Simulation summary

Task: estimate the r2SCAN result for Ge1 Re1 Zr1 (P-62m).
Answer: density 11.62 g/cm³, cohesive energy 6.33 eV/atom and states at Fermi level 0.254 per eV per atom

Q: What does r²SCAN+D4 give for GeO (germanium monoxide) (Pca21)?
A: The formation energy is -1.25 eV/atom.
As measured, GeO (phase not stated) has a formation enthalpy of -62.6 kcal/mol (298.15 K, brown form).